First-principles data

Within MACE-MPA-0 (machine-learned potential), Au2 Ba3 O1 Sr1 (Cmmm) is found to have a volume of 34.0 Å³/atom.

MgNi2B2 (I4/mmm) was studied in RPA@PBEsol (remark: doubtful: it includes the strain energy of another functional's geometry), where its heat of formation equals -0.21 eV/atom.

Y4Co2Sn5 (C2/m) (-0.5% biaxial strain in the (010) plane) was studied in DFT (PBEsol), where its volume equals 22.3 Å³/atom.

Ga1 In1 Te3 (P6_3/mmc) was studied in MACE-MPA-0 (machine-learned potential), where its volume equals 32.7 Å³/atom.

Al1 Ge1 Mn2 (P4/mmm) was studied in HLE17, where its density of states within about 0.2 eV of the Fermi energy equals 0.700 states/eV per atom, its mean carrier speed at the Fermi energy equals 3.275 10⁵ m/s, its spin polarization P close to the Fermi level equals -55.34 % and its maximum local spin moment equals 3.070 Bohr magnetons.

I1 Mg1 Sb1 Te2 (C2/m) was studied in PBEsol+D3, where its computed band gap Eg equals 1.21 eV.

Ga1 Ru2 U2 (P4/mbm) was studied in HSE06 hybrid DFT, where its density of states within about 0.2 eV of the Fermi energy equals 0.967 states/eV per atom.

An isolated sheet of I3 In1 was studied in HSE06 hybrid DFT, where its electron effective mass m* equals 1.34 m0.

Mg1 Pt9 Zr2 (P4/mmm) (+2% biaxial (110) strain at constant perpendicular cell length) was studied in EAM (force field), where its ΔE vs. the undeformed cell equals 13.07 meV per atom and its direction-averaged in-plane stress σip (positive for tension) equals 5.843 GPa.

O6 Pb2 Sn1 Zr1 (P4/mmm) was studied in TASK, where its median energy of optical excitations equals 7.603 eV.

Co6 Cr1 V1 (P-6m2) was studied in r2SCAN meta-GGA, where its heat of formation equals 0.14 eV/atom.

Mn4 Pt5 (I4/mmm) was studied in DFT (PBEsol), where its density equals 15.40 g/cm³, its average nearest-neighbor distance equals 2.687 angstrom, its lattice parameter a equals 8.288 angstrom, its lattice constant c equals 3.752 angstrom and its mean Mn-site bond distance (CN = 12) equals 2.719 angstrom.

Within r2SCAN meta-GGA, Mg1 Ni3 O4 (Pm-3n) is found to have a density of states within about 0.4 eV of the Fermi energy of 0.262 states/eV per atom.

Hf1 S3 Se5 Zr3 (Cm) was studied in rev-vdW-DF2 (remark: doubtful), where its electron effective mass m* equals 0.49 m0.

Within r2SCAN meta-GGA, CoPtCu2Al4 (P4mm) (remark: doubtful: it relaxed to a cell whose proportions differ from the given one's by over 8%) is found to have a heat of formation of -0.50 eV/atom.

B1 Ni6 Sc2 (Fm-3m) (+2.4% uniaxial deformation along [110]) was studied in r2SCAN meta-GGA, where its density of states within about 0.2 eV of the Fermi energy equals 0.592 states/eV per atom, its ΔE vs. the undeformed cell equals -0.465 meV per atom and its applied uniaxial stress (σ > 0 for tension) equals 0.790 GPa.